Simulation summary

[ωB97M-V//ωB97X-D3(BJ)] gaseous ScOBr, name: bromooxoscandium: Sc 4s share of the extra electron's orbital in the relaxed anion = 61 %, Sc 3d share of the extra electron's orbital in the relaxed anion = 10 %, share of the extra electron's orbital in the relaxed anion that lies outside the free atoms' occupied shells = 24 %, root-mean-square radius of the extra electron's orbital in the relaxed anion = 2.4 Å
[ωB97M-V//ωB97X-D3(BJ)] gaseous ScI2, name: scandium diiodide (remark: spin-contaminated): Sc 4s share of the extra electron's orbital in the relaxed anion = 46 %, Sc 3d share of the extra electron's orbital in the relaxed anion = 43 %, share of the extra electron's orbital in the relaxed anion that lies outside the free atoms' occupied shells = 11 %, root-mean-square radius of the extra electron's orbital in the relaxed anion = 1.9 Å
[ωB97M-V//ωB97X-D3(BJ)] gaseous Sc(SH), name: (sulfanyl)scandium: Sc 4s share of the extra electron's orbital in the relaxed anion = 77 %, share of the extra electron's orbital in the relaxed anion that lies outside the free atoms' occupied shells = 16 %, root-mean-square radius of the extra electron's orbital in the relaxed anion = 2.7 Å
[ωB97M-V//ωB97X-D3(BJ)] gaseous ScH2, name: scandium dihydride (remark: spin-contaminated): Sc 4s share of the extra electron's orbital in the relaxed anion = 41 %, Sc 3d share of the extra electron's orbital in the relaxed anion = 14 %, H 1s share of the extra electron's orbital in the relaxed anion = 10 %, share of the extra electron's orbital in the relaxed anion that lies outside the free atoms' occupied shells = 35 %, root-mean-square radius of the extra electron's orbital in the relaxed anion = 2.6 Å